| Formula | Space group | Case | Functional | Remark | Substitution energy E_sub [eV] |
|---|---|---|---|---|---|
| InPt₆Nb | P4/mmm, tetragonal | scandium substitutional on niobium (ScNb), 1/4 substitution | r2SCAN+SOC | doubtful: it includes the strain energy of another functional's geometry | -1.75 |
| Ti2GaN | P63/mmc | Hf substituting for Ti, 1 in 16 | PBEsol | - | 0.45 |
| AlPS₃Se | P1, triclinic | mercury substitutional on aluminum (HgAl), 1/6 substitution | LDA | doubtful: it includes the strain energy of another functional's geometry | 3.05 |
| Al₂CoIr₂MnTi₂ | P-4m2, tetragonal | zinc substitutional on manganese (ZnMn), 1/4 substitution | r2SCAN | doubtful | -0.03 |
| TaHfS₂Se₂ | C2/m, monoclinic | phosphorus substitutional on sulfur (PS), 1/12 substitution | r2SCAN+D3(BJ) | - | 1.53 |
| Sc3Cu3SiGe2 | P31m | Zn substituting for Cu, 1 in 9 | r2SCAN+SOC | doubtful: it includes the strain energy of another functional's geometry | 0.24 |
| Cu₂CaO₃ | Pmmn, orthorhombic | magnesium substitutional on calcium (MgCa), 1/8 substitution | SevenNet-0 (machine-learned potential) | - | 0.95 |
| SrHfO3 | Pnma | Ba substituting for Sr, 1 in 8 | rev-vdW-DF2 | doubtful: it includes the strain energy of another functional's geometry | 0.16 |
| AgKCO₃ | Ibca, orthorhombic | sulfur substitutional on oxygen (SO) (4-fold site), 1/12 substitution | SevenNet-0+D3(BJ) (machine-learned potential) | - | 2.10 |
| CoTiSr₄O₈ | Cmmm, orthorhombic | arsenic substitutional on oxygen (AsO) (next to 1 Co), 1/16 substitution | PBEsol | doubtful | 4.92 |
| MoTi₄C₅ | R-3m, rhombohedral | hafnium substitutional on titanium (HfTi) (site 1 of 2), 1/16 substitution | HSE06 | doubtful: it includes the strain energy of another functional's geometry | 0.46 |
| NaAg3HfS4 | P-43m | Hg substituting for Na, 1 in 4 | PBEsol | - | 3.05 |
| TiMgF₆ | Fm-3m, cubic | gold substitutional on magnesium (AuMg), 1/8 substitution | r2SCAN | - | 9.50 |
| β-cristobalite SiO2 | I-42d | Pd substituting for Si, 1 in 16 | r2SCAN | - | 11.40 |
| Au₃Pd | P6₃/mmc, hexagonal | lithium substitutional on palladium (LiPd), 1/6 substitution | PBEsol | doubtful | -1.21 |
| Mn₃CrS₆ | R-3, rhombohedral | lead substitutional on manganese (PbMn) (site 2 of 2), 1/9 substitution | PET-OMat-S (machine-learned potential) | - | 2.23 |
| 1T-NbS₂ | - | selenium substitutional on sulfur (SeS), 1/18 substitution | rVV10 | - | 0.57 |
| In3GaAsSb3 | R3m | Pb substituting for In (next to 3 As and 1 Sb), 1 in 12 | HSE06 | - | 1.05 |
| NiTi₂ | Fd-3m, cubic | gallium substitutional on nickel (GaNi), 1/8 substitution | MACE-MPA-0 (machine-learned potential) | - | -0.11 |
| Al₅W | P6₃22, hexagonal | tin substitutional on aluminum (SnAl) (site 1 of 3), 1/30 substitution | HSE06 | - | 1.61 |
| FeCoPtNi5 | P4/mmm | Pb substituting for Pt, 1 in 4 | PBEsol | - | 1.21 |
| Fe2TlSe2 | I4/mmm | Cu substituting for Fe, 1 in 10 | WC | doubtful: it includes the strain energy of another functional's geometry | -0.20 |
| PtTeSe₄ | C2/m, monoclinic | phosphorus substitutional on selenium (PSe) (2-fold site), 1/24 substitution | rVV10 | - | 0.36 |
| Zr₄C₃O | Cmmm, orthorhombic | fluorine substitutional on oxygen (FO), 1/4 substitution | r2SCAN | - | 1.25 |